First-principles data

Mo$_4$N$_3$ (#194)
functional: DFT (r2SCAN)
shear modulus: 161 GPa
Young's modulus: 420 GPa

FeCoSi (#62)
functional: DFT (r2SCAN)
shear modulus: 51 GPa
Young's modulus: 140 GPa